Calculated properties

Formula  Space group  Case  Theory  Cell spin magnetic moment [Bohr magnetons]  Largest on-site spin moment [Bohr magnetons]
ferroelectric lithium metatantalate  -  Ni on the Ta site, 1 in every 8 substituted  LDA+U  1  0.262
AlMg2NaS4  #121  Si on the Al site, 1 in every 8 substituted  r²SCAN+D3(BJ)  1  0.258